HSE06 predicts that C at the O position neighboring Nb at the Hf position in m-HfO2 (charge +2, spin 1/2, on the O site with 3 Hf at a mean 2.08 Å, about C1 symmetry, nucleus: O with 1 Nb at 1.99 Å and 2 Hf at 2.12 to 2.20 Å, 2.59 Å from the atom with the most spin) has an isotropic part of the ¹⁷O hyperfine tensor of -13.0 MHz, a ¹⁷O dipolar hyperfine coupling T (A∥ = a_iso + 2T) of -10.1 MHz, a ¹⁷O nuclear quadrupole coupling e²Qq/h of -1.97 MHz, a nuclear quadrupole coupling asymmetry η of 0.49, a net spin within the atom's Voronoi cell of 0.065 electrons and a Ns↑ − Ns↓ in the atom's PAW sphere of 0.002 electrons.
PBEsol on HSE06 geometries predicts that Ga at the Al position neighboring Mg at the Al position in theta-Al2O3 (charge 0, spin 1/2, on the Al site with 4 O at a mean 1.77 Å and the Al site with 6 O at a mean 1.93 Å, about C1 symmetry, nucleus: O with 2 Al at 1.82 to 1.97 Å and 1 Mg at 2.13 Å, with the most spin) (remark: HSE06, which gave the structure, may spread the hole too far) has an isotropic part of the ¹⁷O hyperfine tensor of -18.3 MHz, a ¹⁷O dipolar hyperfine coupling T (A∥ = a_iso + 2T) of -64.9 MHz, a ¹⁷O nuclear quadrupole coupling e²Qq/h of -6.10 MHz and a net spin within the atom's Voronoi cell of 0.438 electrons.